Mg6ZrO8 (space group Fm-3m), conduction electrons / r2SCAN + SOC / maximum S²σ/τ at 300 K for abs(S) ≥ 100 μV/K: 2.5 ×10¹⁰ W/(m K² s)
MgBeS2 (space group I-42d), positive charge carriers (holes) / r2SCAN + SOC / maximum S²σ/τ at 300 K for abs(S) ≥ 100 μV/K: 19 ×10¹⁰ W/(m K² s)
Ag2CuAsS4 (space group I-4), electrons / r2SCAN + SOC (remark: The undoped crystal's own electrons and holes change the coefficient by 10 μV/K or more up to 10¹⁸ per cm³ at 600 K and up to 10¹⁹ at 900 K, and the second set's often at heavier doping and lower temperature too. Those values hang on the gap, and on giving electrons and holes the same relaxation time. r2SCAN usually makes a gap too narrow. HSE06 gives these bands a gap of 1.34 eV) / peak relaxation-time-normalized power factor at 300 K: 5.1 ×10¹⁰ W/(m K² s) / peak relaxation-time-normalized power factor at 600 K: 16 ×10¹⁰ W/(m K² s) / peak relaxation-time-normalized power factor at 900 K: 26 ×10¹⁰ W/(m K² s)
Li5SbO5 (space group C2/m), conduction electrons / r2SCAN + SOC / peak relaxation-time-normalized power factor at 300 K: 3.1 ×10¹⁰ W/(m K² s) / peak relaxation-time-normalized power factor at 600 K: 8.6 ×10¹⁰ W/(m K² s) / peak relaxation-time-normalized power factor at 900 K: 15 ×10¹⁰ W/(m K² s)